Crystal & System & Method & Result \\
\hline
[MoO2(C4H4O5)(H2O)2] (solvent: water) & octahedral, singlet, ligand bound by 1 alcohol O and 1 carboxyl O, protonated at carboxyl O; ligand, in any protonation state: L-malate & B3LYP-D4/C-PCM with 12 explicit outer waters & mean bond length from Mo to the ligand's alcohol O 1.907 Å; mean bond length from Mo to the ligand's carboxyl O 2.227 Å; mean bond length from Mo to oxo 1.704 Å; mean bond length from Mo to water 2.210 Å; number of hydrogen bonds donated to the outer waters 4; number of hydrogen bonds accepted from the outer waters 7 \\
aqueous [MoO2(C4H3O6)(OH)(H2O)]²⁻ & octahedral, singlet, ligand bound by 1 alcohol O and 1 carboxyl O, protonated at alcohol O; ligand, in any protonation state: L-tartrate & B3LYP-D4/C-PCM with 12 explicit outer waters & mean bond length from Mo to the ligand's alcohol O 1.938 Å; mean bond length from Mo to the ligand's carboxyl O 2.163 Å; mean bond length from Mo to oxo 1.732 Å; mean bond length from Mo to hydroxide 1.907 Å; mean bond length from Mo to water 2.399 Å; number of hydrogen bonds donated to the outer waters 2 \\